amorphous InGaZnO4 cooled from the melt at 3 K/ps, Ga atom (bonded to 4 O at 1.81 to 1.84 Å), defect-free, quenched sample 7 by r2SCAN with semicore states (remark: such values missed their lab check; a learned potential made the glass) → ⁷¹Ga quadrupole coupling constant (C_Q) -6.2 MHz
fluorine-modified α-quartz SiO2(0001), obtained from the bare siloxane-terminated surface by replacing 1.4 O/nm² with 2 F apiece, 1.44 nm² cell by RPBE//r2SCAN+rVV10 → vacuum-level shift ΔE_vac from the unmodified surface, with the slab-interior potential as reference 0.14 eV
chlorine-assisted abstraction N2H4* + Cl* → NH2NH* + HCl* on Ru(0001) precovered with 6.9 Cl per nm², 1.02 nm² cell by harmonic transition-state theory on rev-vdW-DF2 (remark: this method missed its lab check on clean surfaces' barriers; an adsorbed state may be short-lived; the barrier may be too high, as the path starts above the reactants' lowest state) → log₁₀(k_−1/s⁻¹), reverse step, per site with θ = 1 for each reacting adsorbate, T = 300 °C 10.0